## β-AgMgSb [P4/nmm]
r2SCAN meta-GGA results
density of states N(E) averaged over approximately E_F ± 0.4 eV: 0.310 states/eV per atom

## ZrRuS [F-43m]
HSE06 hybrid DFT results
formation energy per atom: -0.81 eV per atom